- Cs<sub>2</sub>NaPuCl<sub>6</sub> [I4/m]: HSE06 calculated band gap 3.72 eV
- ScFeRh<sub>2</sub>Sb<sub>2</sub> [Pmn2<sub>1</sub>]: r2SCAN 3d-projected local density of states at the Fermi level per eV per scandium atom 0.35, 3d-projected local density of states at the Fermi level per eV per iron atom 0.16, 4d-projected local density of states at the Fermi level per eV per rhodium atom 0.31, 5s-projected local density of states at the Fermi level per eV per antimony atom 0.019, 5p-projected local density of states at the Fermi level per eV per antimony atom 0.30